At the MACE-MPA-0 (machine-learned potential) level, Hf2TiNi4Ge4 (space group Immm) shows a volume per atom of 14.7 Å³/atom. According to GW (G₀W₀@HSE06), Ba3ZnSe4 (space group R-3c) (-0.8% uniaxial strain along [0001]) has a theoretical band gap Eg of 3.10 eV. At the r²SCAN+rVV10 level, orthorhombic CaVO3 (space group Pnma) shows a formation energy per atom of -3.07 eV per atom. According to DD-r²SCANH, ScAl6GaN8 (space group P3m1) has a theoretical band gap Eg of 4.58 eV.